Q: What does r2SCAN give for a C interstitial defect (Cᵢ) in monoclinic HfO₂ (space group P2₁/c) (net magnetization 1 μB (q = -3), 0 μB (q = -4), metastable geometry for q = -3) (remark: one charge is never the lowest (negative U); the same atoms are lower as another defect; such energies were too low in their lab check)?
A: The vertical emission energy if radiative (electron capture at charge -3) is 0.16 eV and the vertical photoionization energy (electron release from charge -4) is 2.57 eV.